1. tetragonal NiCoCaP2 [I-4m2], +2.4% uniaxial strain along [001]: GGA-PBEsol average transverse strain -0.564 %
2. trigonal Co8RhRu [P3m1], +1% uniaxial strain along [11-20]: GGA-PBE average transverse strain -0.287 %